Computed values

AlN (aluminum nitride), Ga-N pair (Ga$_{Al}$–N$_{i}$), charge +1, spin 1, about Cs symmetry, nucleus: N with 4 Al at 1.84 to 1.91 Å, 3.63 Å from the atom with the most spin, mean of 2 alike | r2SCAN on HSE06 geometries | quadrupolar coupling constant C$_{Q}$ for nitrogen-14 -0.49 MHz | Voronoi atomic spin population ρ 0.029 electrons
GaN (gallium nitride), Co atom occupying a Ga lattice site (Co$_{Ga}$), charge +1, spin 5/2, about C3v symmetry, nucleus: N with 1 Co at 1.90 Å and 3 Ga at 1.99 Å, 1.9 Å from the atom with the most spin | r2SCAN on HSE06 geometries | quadrupolar coupling constant C$_{Q}$ for nitrogen-14 -0.16 MHz | Voronoi atomic spin population ρ 0.362 electrons